Q: What does r2SCAN shifted to the HSE06 gap give for B₂Ba₂O₆Sr (C2/m)?
A: The refractive index at long wavelengths is 1.75, the electronic permittivity is 3.07, the refractive index at 589 nm is 1.77, the birefringence at long wavelengths is 0.073, the birefringence at 589 nm is 0.077 and the Abbe number is 55.

Task: estimate the r2SCAN result for Pr2MoO6 (I41/acd).
Answer: field gradient Vzz (Mo) -10.8 ×10²¹ V/m², field gradient's asymmetry (Mo) 0.00, quadrupole coupling size (Mo) 5.76 MHz and highest NQR line (Mo) 1.73 MHz

Q: What does r2SCAN+rVV10 give for C₂₄H₃₂N₈O₆S₂ (P1̄)?
A: The electrons per atom (filled shells, C 2p) is 2.8, the band centre from the valence band top (filled shells, C 2p) is -5.47 eV, the electrons per atom (filled shells, H 1s) is 0.6, the band centre from the valence band top (filled shells, H 1s) is -6.46 eV, the electrons per atom (filled shells, O 2p) is 4.6 and the band centre from the valence band top (filled shells, O 2p) is -4.41 eV.

Q: What does r2SCAN give for Ba₂O₆RhTa (Fm3̄m)?
A: The mean electron effective mass is 0.49 m_e.

Q: What does r2SCAN+rVV10 give for PSbSnZn (I2₁2₁2₁)?
A: The energy above hull is 56 meV/atom, the cohesive energy is 2.99 eV/atom, the density is 5.29 g/cm³ and the formation energy with spin-orbit coupling is -0.117 eV/atom.

Task: estimate the r2SCAN result for Cu₂PdZr₃ (P4/mmm).
Answer: quadrupole coupling size (Cu) 6.78 MHz and highest NQR line (Cu) 3.39 MHz

Task: estimate the r2SCAN+rVV10 result for Rb3TbSc2Se6 (C2/m).
Answer: mean Bader basin volume (Rb) 27.4 Å³, mean Bader basin volume (Tb) 16.9 Å³, mean Bader basin volume (Sc) 11.1 Å³ and mean Bader basin volume (Se) 36.1 Å³

Q: What does r2SCAN shifted to the HSE06 gap give for K4AmO4 (C2/m)?
A: The refractive index at 589 nm (along b) is 1.80, the refractive index at 589 nm (at 20° from a) is 1.91 and the refractive index at 589 nm (at 51° from c) is 1.96.

Task: estimate the r2SCAN result for Ag₂AlO₄Sc (P3̄m1).
Answer: energy above hull 67 meV/atom, cohesive energy 5.36 eV/atom and density 5.90 g/cm³

Task: estimate the r2SCAN result for KSrVO4 (P212121).
Answer: mean Bader basin volume (K) 18.4 Å³, mean Bader basin volume (Sr) 16.8 Å³, mean Bader basin volume (V) 7.3 Å³ and mean Bader basin volume (O) 16.3 Å³

Q: What does r2SCAN give for Ac₃AgHg₂ (Cmmm)?
A: The plasma frequency is 4.00 eV, the rms Fermi velocity is 4.96 ×10⁵ m/s, the resistivity times mean free path is 17.8 ×10⁻¹⁶ Ω m², the lowest plasma frequency is 3.55 eV, the highest plasma frequency is 4.31 eV and the resistivity times mean free path along best axis is 14.9 ×10⁻¹⁶ Ω m².

Task: estimate the r2SCAN result for Ca₂NiSn₃ (Fmmm).
Answer: formation energy -0.5 eV/atom